Simulation summary

Calculations on layered MoLiO₂ (space group R3̄m, no. 166) (under 2 GPa pressure) with GGA-PBEsol yield a lowest optical-branch frequency at the BZ center (negative for an imaginary mode) of 272.9 cm^-1.
With PET-MAD-S 1.6 (machine-learned potential), we obtain for ZnNa₄As₂ (space group R3̄m, no. 166) a lowest optical-branch frequency at the BZ center (negative for an imaginary mode) of 34.00 cm^-1.
Calculations on Sn₃Mg₃S₄Se₂ (space group P3m1, no. 156) with r²SCAN yield a lowest optical-branch frequency at the BZ center (negative for an imaginary mode) of 39.56 cm^-1.
Calculations on LuNaS₂ (space group R3̄m, no. 166) (biaxial ε∥ = +1.5%, (0001) plane) with r²SCAN yield a lowest optical-branch frequency at the BZ center (negative for an imaginary mode) of 119.1 cm^-1, a relative permittivity εr (electronic contribution, averaged over directions) of 4.793, a n∞ (orientational average) of 2.189 and a Δn (ne − no) of -0.284.
Calculations on AgMg₂Sb (space group Fm3̄m, no. 225) with PET-MAD-S 1.6+D3(BJ) (machine-learned potential) yield a lowest optical-branch frequency at the BZ center (negative for an imaginary mode) of 57.18 cm^-1.
With r²SCAN+D3(BJ)-ATM, we obtain for CsSbCl₆ (space group R3̄, no. 148) (biaxial ε∥ = +1.2%, (0001) plane) a lowest optical-branch frequency at the BZ center (negative for an imaginary mode) of 42.22 cm^-1, a relative permittivity εr (electronic contribution, averaged over directions) of 2.934, a n∞ (orientational average) of 1.713 and a Δn (ne − no) of 0.028.
With GGA-PBEsol, we obtain for LaInTe2 (space group R3m) a lowest optical-branch frequency at the BZ center (negative for an imaginary mode) of 51.84 cm^-1.
Calculations on Si2N2O (space group Cmc21) with GGA-PBEsol yield a lowest optical-branch frequency at the BZ center (negative for an imaginary mode) of 175.2 cm^-1, an orientation-averaged phonon thermal conductivity at 300 K of 76.96 W/m·K and an average lattice thermal conductivity of the isotopically pure crystal at 300 K of 78.12 W/m·K.
With vdW-DF3-opt1, we obtain for H5NBr2 (space group Imm2) (on the lattice of H5NCl2) a lowest optical-branch frequency at the BZ center (negative for an imaginary mode) of 69.57 cm^-1.
Calculations on BeCd2SSe2 (space group P3m1) with PET-MAD-S 1.6 (machine-learned potential) yield a lowest optical-branch frequency at the BZ center (negative for an imaginary mode) of -196.6 cm^-1.
With SevenNet-l3i5 (machine-learned potential), we obtain for GePtO₄ (space group I4₁md, no. 109) a lowest optical-branch frequency at the BZ center (negative for an imaginary mode) of 51.05 cm^-1.
With GGA-PBEsol, we obtain for HgMg₄Se₂Te₃ (space group Imm2, no. 44) a lowest optical-branch frequency at the BZ center (negative for an imaginary mode) of 22.25 cm^-1.
Calculations on RbAlGeBr6 (space group P312) with GGA-PBEsol yield a lowest optical-branch frequency at the BZ center (negative for an imaginary mode) of 11.03 cm^-1, a relative permittivity εr (electronic contribution, averaged over directions) of 3.574, a n∞ (orientational average) of 1.891 and a Δn (ne − no) of -0.276.
Calculations on Al₂CaGe₂ (space group P3̄m1, no. 164) with r²SCAN yield a lowest optical-branch frequency at the BZ center (negative for an imaginary mode) of 91.82 cm^-1.
Calculations on InTi₂Hf (space group Pmmm, no. 47) with GGA-PBEsol yield a lowest optical-branch frequency at the BZ center (negative for an imaginary mode) of 103.5 cm^-1, a total EPC strength λ of 0.645 and an electron mean free path (EMFP) at 300 K of 2.214 nm.
With PET-OMat-S (machine-learned potential), we obtain for Ru₂Ni₂Sr₂Si₃Ge (space group C2, no. 5) (biaxial ε∥ = +1.5%, (001) plane) a lowest optical-branch frequency at the BZ center (negative for an imaginary mode) of 100.2 cm^-1.
Calculations on CaCu2SiSe4 (space group I-42m) (on the lattice of CaCu2SiS4) with PBEsol+U+D4 yield a lowest optical-branch frequency at the BZ center (negative for an imaginary mode) of -67.10 cm^-1.
Calculations on LiYNa₂I₅Br (space group P1, no. 1) with GGA-PBEsol yield a lowest optical-branch frequency at the BZ center (negative for an imaginary mode) of 35.11 cm^-1, a relative permittivity εr (electronic contribution, averaged over directions) of 3.659 and a n∞ (orientational average) of 1.913.
With r²SCAN+D3(BJ), we obtain for Pt₂NbTaS₆Se₂ (space group Cm, no. 8) a lowest optical-branch frequency at the BZ center (negative for an imaginary mode) of 16.50 cm^-1.
Calculations on FeB-type MnB (space group Pnma) (+2% biaxial strain in the (100) plane, other dimensions held) with GGA-PBEsol yield a lowest optical-branch frequency at the BZ center (negative for an imaginary mode) of 229.6 cm^-1.
With r²SCAN+D3(BJ), we obtain for Zr₂S₂SeTe (space group P3m1, no. 156) (biaxial ε∥ = +1.5%, (0001) plane) a lowest optical-branch frequency at the BZ center (negative for an imaginary mode) of 25.69 cm^-1.
With MACE-MPA-0 (machine-learned potential), we obtain for ordered GaP₀.₇₅As₀.₂₅ (space group R3̄m, no. 166) a lowest optical-branch frequency at the BZ center (negative for an imaginary mode) of 64.30 cm^-1.
With r²SCAN, we obtain for Ga₂MnSe₄ (space group I4̄, no. 82) (-3.6% (001) biaxial strain, out-of-plane dimension fixed) a lowest optical-branch frequency at the BZ center (negative for an imaginary mode) of 74.86 cm^-1.
With HSE06, we obtain for HfMnAu4 (space group P4/mmm) a lowest optical-branch frequency at the BZ center (negative for an imaginary mode) of 61.46 cm^-1.